h-BN (P63/mmc), Be on B's site next to Si on B's site, at the measured lattice, charge +1, spin 1/2, about C1 symmetry, nucleus: B with 3 N at 1.42 to 1.46 Å, 1.46 Å from the atom with the most spin / DFT-HSE06 (remark: in a test radical the isotropic part was over 25% off the all-electron value) / smallest-magnitude ¹¹B A-tensor principal component -13.0 MHz / boron-11 HFC principal value (second largest in magnitude) -20.6 MHz / principal ¹¹B hyperfine coupling constant with the largest absolute value -23.8 MHz / core spin-polarisation contribution to the ¹¹B Fermi contact term 3.24 MHz